Simulation summary

With r2SCAN, we obtain for an In atom (bonded to 5 O; 3.22 Å from the defect) at an O vacancy holding one H (charge -1; as H on metal; the missing O was bonded to 2 In and 1 Ga; nearest metals Zn at 1.5 Å, In at 1.9 Å, Zn at 2.1 Å, Zn at 2.6 Å and Ga at 3.0 Å) in amorphous InGaZnO4 (cooled at 270 K/ps) (remark: not checked against measurements; a learned potential made the glass; metals trap two of the electrons, and in HSE06 such forms are almost never as stable as charge +1; includes a lasting rearrangement of the glass; without the cell's charged background, about 0.2 eV higher per unit of positive charge; with the core hole its sign may differ) an initial-state In 1s binding-energy shift (relative to its element's mean in the defect-free film) of -0.04 eV and an initial-state In 1s binding-energy shift (relative to the same atom without the defect) of -0.20 eV.